{"formula": "LiAgGa2S4", "sg": "I-42m, #121", "case": "biaxially strained by +2.4% in the (001) plane, cell otherwise fixed", "xc": "HSE06@PBE", "calculated smallest direct gap [eV]": 2.349}
{"formula": "rock-salt MgO", "xc": "B3LYP", "calculated smallest direct gap [eV]": 7.036, "experiment": "band gap = 7.8 eV (magnesia)"}
{"formula": "ordered Ta0.5Nb0.5N", "sg": "Cm, #8", "xc": "B3LYP", "calculated smallest direct gap [eV]": 1.770}
{"formula": "rhombohedral BaTiO3", "sg": "R3m, #160", "case": "-1.5% isotropic strain within the (0001) plane", "xc": "HSE", "calculated smallest direct gap [eV]": 4.357, "experiment": "unstrained BaTiO3 (tetragonal, P4mm): smallest direct gap = 3.13 eV (single crystal, 298 K, from k^2 extrapolation, optical absorption edge)"}
{"formula": "AgSe", "sg": "Pnma", "xc": "HSE06@PBE", "calculated smallest direct gap [eV]": 1.022}
{"formula": "SnGe2SiO8", "sg": "Pmmm, #47", "case": "+2% [010] uniaxial strain", "xc": "GGA-PBEsol", "calculated smallest direct gap [eV]": 1.021}
{"formula": "W2MoS6", "case": "sheet", "xc": "GLLB-SC", "calculated smallest direct gap [eV]": 2.502}
{"formula": "LuAl3O6", "sg": "R3, #146", "xc": "HSE06@PBE", "calculated smallest direct gap [eV]": 6.806}
{"formula": "wurtzite ZnS", "sg": "P63mc", "case": "+1.5% uniaxial strain along [1-100]", "xc": "LDA", "calculated smallest direct gap [eV]": 1.762, "experiment": "unstrained ZnS (2H, P63mc): band gap = 3.91 eV (2 K, gap at Gamma)"}
{"formula": "pyrochlore Y2Hf2O7", "case": "+2% [001] uniaxial strain", "xc": "HSE", "calculated smallest direct gap [eV]": 4.900}
{"formula": "β-SiC", "xc": "GGA-PBE", "calculated smallest direct gap [eV]": 4.529, "experiment": "smallest direct gap = 6.0 eV (cubic, 300 K)"}
{"formula": "ordered SnS0.5Se1.5", "case": "sheet", "xc": "HSE06@PBE", "calculated smallest direct gap [eV]": 1.562}